First-principles data

Crystal; Symmetry; Case; Theory; Remark; Formation energy per atom [eV per atom]; observed
TaSi₇C₈; P3m1; -; revPBE; doubtful: it includes the strain energy of another functional's geometry; -0.13; -
Pd₃AlPb₂Cl₂; Imm2; -; rev-vdW-DF2; -; -0.38; -
TaWS₄; P6̄m2; -; LDA; -; -1.18; -
HgCdSeTe; R3m; -; PBE; -; -0.36; -
Ca2ZrSnO6; P4/mmm; -; PBE; -; -2.61; -
K₂GeBr₆; P2₁/c; -; LAK; doubtful: it includes the strain energy of another functional's geometry; -1.36; -
CoNi₂Cu₂; I4/mmm; -; PBE; -; 0.09; -
Cu3CSe; Pmmm; -; SevenNet-l3i5 (machine-learned potential); -; 0.48; -
PbSe; P63/mmc; -; PET-OMat-S (machine-learned potential); doubtful: it includes the strain energy of another functional's geometry; -0.50; PbSe (Fm-3m): formation enthalpy = -24.6 kcal/mol, or -0.533 eV/atom (298 K)
TaWMo; P3m1; -; PBE; -; 0.29; -
VMo₄Si₃; I4/mcm; -; PBE; -; -0.47; -
CsPbI₂Br; Pmmm; P21/m symmetry prior to optimization; PET-OMat-S+D3(BJ) (machine-learned potential); -; -1.35; -
Rb₂LiFeF₆; P3̄m1; -; r2SCAN; doubtful: it includes the strain energy of another functional's geometry; -2.93; -
MgZnO2; P3m1; -; vdW-DF-C09; doubtful: it includes the strain energy of another functional's geometry; -2.24; -
NdNiP; P6₃/mmc; -; PBE; -; -1.16; -
TiTaAl₄; Amm2; -; r2SCAN; -; -0.39; -
YSc2N3; Immm; -; r2SCAN; doubtful: it includes the strain energy of another functional's geometry; -2.09; -
CsBa₂; P6₃/mmc; -; MACE-MPA-0 (machine-learned potential); -; 0.18; -
TiPtSe4; P21/m; -; LDA; -; -0.73; -
NiHgAsBr; P3m1; -; PBEsol; -; -0.16; -
Hf2Ta3C5; R-3m; -; PBEsol; -; -0.82; -
HfVCN; R3m; -; LAK; doubtful: it includes the strain energy of another functional's geometry; -1.06; -
δ-NbN; -; -; MS2; -; -1.07; NbN (phase not stated): formation enthalpy = -59 kcal/mol (298 K)
AuCuCl₂; P3m1; -; WC; -; -0.11; -
Ga7AlAs8; Pm; -; MACE-MPA-0 (machine-learned potential); -; -0.37; -
Ta₅NbN₆; Cm; -; r2SCAN; doubtful: it includes the strain energy of another functional's geometry; -1.35; -
Ru₂FeNi; C2/m; -; PW91; doubtful: it includes the strain energy of another functional's geometry; 0.16; -
Sr2ZrTiO6; I4/m; -; r2SCAN+rVV10; doubtful: it includes the strain energy of another functional's geometry; -3.61; -
In₄N₃P; P4̄3m; -; PET-OMAD-S (machine-learned potential); -; 0.06; -
Hf₃SiNb₂N₆; P3̄m1; -; PBEsol; -; -1.27; -
MgSnO₂; P4mm; -; MACE-MPA-0 (machine-learned potential); doubtful: it includes the strain energy of another functional's geometry; -1.93; -
GeTe; P6₃/mmc; -; PBEsol; -; -0.03; GeTe (R3m): formation enthalpy = -32.64 kJ/mol (298 K)